First-principles data

KBrF6 (space group R-3m), (11-20) surface, 3.8 Å film / HSE / conduction band minimum below the vacuum level: 3.64 eV